## tetragonal ordered Sn0.375Ge0.5Si0.125 [I-42m]
r2SCAN+rVV10 results
cell volume per atom: 26.3 Å³ per atom

## trigonal Mo2In3Pb3S4 [P3m1]
r2SCAN results
cell volume per atom: 23.7 Å³ per atom

## tetragonal Pb4NiCs [I4/mcm]
r2SCAN results
cell volume per atom: 33.8 Å³ per atom

## trigonal Mg6LuKS8 [P-3m1]
r2SCAN results
cell volume per atom: 23.2 Å³ per atom

## chalcopyrite In0.5Al0.5As
r2SCANh results
cell volume per atom: 25.2 Å³ per atom

## hexagonal Ta3TmB8 [P6/mmm]
r2SCAN results
cell volume per atom: 9.6 Å³ per atom

## orthorhombic SiTe2 [Ibam]
r2SCAN results
cell volume per atom: 37.6 Å³ per atom

## rhombohedral AlBe3PSe3 [R3m]
HSE06 results
cell volume per atom: 18.1 Å³ per atom